Q: What does HSE06 with spin-orbit coupling give for TlGaTe2 (thallium gallium telluride) (I4/mcm, No. 140)?
A: The excess of the least direct gap over the band gap by HSE06 with spin-orbit coupling is 0.00 eV and the narrowing of HSE06's band gap by spin-orbit coupling is 0.20 eV.

Q: What does HSE06 with spin-orbit coupling give for Na2LaBiTe4 (C2, No. 5)?
A: The excess of the least direct gap over the band gap by HSE06 with spin-orbit coupling is 0.09 eV and the narrowing of HSE06's band gap by spin-orbit coupling is 0.68 eV.

Task: estimate the HSE06 with spin-orbit coupling result for Na2LuBiS4 (P2/m, No. 10).
Answer: excess of the least direct gap over the band gap by HSE06 with spin-orbit coupling 0.11 eV and narrowing of HSE06's band gap by spin-orbit coupling 0.53 eV

Task: estimate the HSE06 with spin-orbit coupling result for CsAuSb (Cmce).
Answer: excess of the least direct gap over the band gap by HSE06 with spin-orbit coupling 0.28 eV and narrowing of HSE06's band gap by spin-orbit coupling 0.01 eV

Task: estimate the HSE06 with spin-orbit coupling result for CsPbBiF6 (P-1).
Answer: excess of the least direct gap over the band gap by HSE06 with spin-orbit coupling 0.05 eV and narrowing of HSE06's band gap by spin-orbit coupling 0.69 eV

Q: What does HSE06 with spin-orbit coupling give for LaWN3 (R3c)?
A: The excess of the least direct gap over the band gap by HSE06 with spin-orbit coupling is 0.25 eV and the narrowing of HSE06's band gap by spin-orbit coupling is 0.11 eV.

Task: estimate the HSE06 with spin-orbit coupling result for Mg2SnSiP4 (I-4).
Answer: excess of the least direct gap over the band gap by HSE06 with spin-orbit coupling 0.00 eV and narrowing of HSE06's band gap by spin-orbit coupling 0.01 eV

Task: estimate the HSE06 with spin-orbit coupling result for K2AgBi (Cmcm, No. 63).
Answer: excess of the least direct gap over the band gap by HSE06 with spin-orbit coupling 0.16 eV and narrowing of HSE06's band gap by spin-orbit coupling 0.25 eV

Q: What does HSE06 with spin-orbit coupling give for Pd3S4Cl2 (C2/m, No. 12)?
A: The excess of the least direct gap over the band gap by HSE06 with spin-orbit coupling is 0.45 eV and the narrowing of HSE06's band gap by spin-orbit coupling is 0.00 eV.

Q: What does HSE06 with spin-orbit coupling give for Li4NbSe2Cl3 (R3m, No. 160)?
A: The excess of the least direct gap over the band gap by HSE06 with spin-orbit coupling is 0.00 eV and the narrowing of HSE06's band gap by spin-orbit coupling is 0.10 eV.

Task: estimate the HSE06 with spin-orbit coupling result for KBiZn2Te4 (P-3m1, No. 164).
Answer: excess of the least direct gap over the band gap by HSE06 with spin-orbit coupling 0.04 eV and narrowing of HSE06's band gap by spin-orbit coupling 0.86 eV

Q: What does HSE06 with spin-orbit coupling give for Lu3Zn2P3S2 (R3m, No. 160)?
A: The excess of the least direct gap over the band gap by HSE06 with spin-orbit coupling is 1.35 eV and the narrowing of HSE06's band gap by spin-orbit coupling is 0.05 eV.